Calculated properties

H interstitial in amorphous InGaZnO<sub>4</sub> (cooling rate 270 K/ps), structure 8, 168 atoms per cell / r2SCAN + transition-state theory (remark: a learned potential made the glass; the activation energy is too high, to judge by measurements) / lg(D / cm² s⁻¹) at 100 °C for q = +1: -16.2 / lg(D / cm² s⁻¹) at 200 °C for q = +1: -13.3 / lg(D / cm² s⁻¹) at 300 °C for q = +1: -11.4 / lg(D / cm² s⁻¹) at 400 °C for q = +1: -10.0
bare Ru(0001), reaction Hf(NEtMe)4 → C12H31HfN4* + H* (by C-H scission; Hf(NEtMe)4 = tetrakis(ethylmethylamido)hafnium) at a full inhibitor layer of acetylacetone (enol) (bound by Hacac → C5H7O2* + ½ H2; 2.5 per nm²), 1.57 nm² cell, gas at 10 Pa / transition-state theory on r2SCAN+rVV10 (remark: not checked against measurements; an unconfirmed saddle; the inhibitors move aside, over an unknown barrier; with estimated vibrations) / log10 of the prefactor of the reaction from the adsorbed state in s⁻¹ at 250 °C: 9.7 / log10 of the surface reaction rate constant relative to the adsorbed state, k in s⁻¹, T = 250 °C: -4.8